With DFT-r2SCAN, we obtain for IrHfLiGe (F4̄3m, no. 216) an electron effective mass of 0.43 m_0.
With DFT-r2SCAN, we obtain for KSnAs (P63mc) (+2% biaxial strain in the (10-10) plane, other dimensions held) an electron effective mass of 0.11 m_0.
With DFT (LDA), we obtain for krypton (Fm3̄m, no. 225) an electron effective mass of 0.52 m_0. In experiments on Kr (solid, Fm-3m), the electron mass is 0.5 m_e (from Wannier series of methyl iodide impurity, impurity absorption spectra).
With DFT-r2SCAN, we obtain for Rb2CaF2I2 (I4/mmm) an electron effective mass of 0.36 m_0.
Calculations on C₁₄H₁₂N₂O₄ (P1̄, no. 2) with r2SCAN+D4 (remark: doubtful) yield an electron effective mass of 3.04 m_0.
With PBEsol+D3(BJ), we obtain for C5H3I2N (Fmm2) (at 2 GPa) an electron effective mass of 0.70 m_0.
Calculations on SrCaSn4O10 (P1) with DFT-PBEsol yield an electron effective mass of 0.30 m_0.
Calculations on AlLi₂BSe₄ (I4̄, no. 82) with OFR2 yield an electron effective mass of 0.43 m_0.
With r2SCAN+rVV10, we obtain for PdSiSe3 (C2/m) (+1% uniaxial strain along [100]) an electron effective mass of 0.38 m_0.
With MGGAC, we obtain for InLuCl₂Br₄ (C2, no. 5) an electron effective mass of 1.09 m_0.
With DFT-PBEsol, we obtain for YIn₂ScN₄ (Pmm2, no. 25) an electron effective mass of 0.24 m_0.
With mTASK, we obtain for Rb₂SiH₆ (Fm3̄m, no. 225) (-3% biaxial strain in the (111) plane, other dimensions held) an electron effective mass of 0.48 m_0.
Calculations on ZnSr₃Sb₂O₉ (P3̄m1, no. 164) with DFT-PBEsol yield an electron effective mass of 0.20 m_0.
Calculations on CH7N7O4 (Pc) (+3.6% biaxial strain in the (001) plane, other dimensions held) with DFT (LDA) (remark: doubtful) yield an electron effective mass of 6.96 m_0.
Calculations on InGaO3 (Cmc21) (+2% biaxial strain in the (010) plane, other dimensions held) with r2SCAN+D3(BJ) yield an electron effective mass of 0.23 m_0.
Calculations on ordered Ga₀.₅Al₀.₅N (Cm, no. 8) (-2.4% biaxial strain in the (001) plane, other dimensions held) with DFT (LDA) yield an electron effective mass of 0.29 m_0.
With mBJ, we obtain for Tl₃TeO₃F₃ (R3, no. 146) an electron effective mass of 0.77 m_0.
Calculations on Ta₂Ag₂MgBaO₈ (P3̄, no. 147) with DFT (LDA) yield an electron effective mass of 0.52 m_0.
Calculations on C6H2Br2N2O (P212121) (at 2 GPa) with rVV10 yield an electron effective mass of 3.52 m_0.
Calculations on C₁₀H₁₁NTe (P1̄, no. 2) (at 1 GPa) with HSE06+D3(BJ) yield an electron effective mass of 1.75 m_0.
With DFT-PBEsol, we obtain for HfNaK₂OF₅ (I4mm, no. 107) an electron effective mass of 0.55 m_0.
With MGGAC, we obtain for InAuS₂ (P4₂/m, no. 84) an electron effective mass of 1.64 m_0.
With r2SCAN+rVV10, we obtain for Sn₄PdNiRu₂Ta₄ (I4̄, no. 82) an electron effective mass of 0.65 m_0.
Calculations on silver dicyanamide (Pnma, no. 62) (at 6 GPa) with DFT-PBEsol yield an electron effective mass of 0.63 m_0.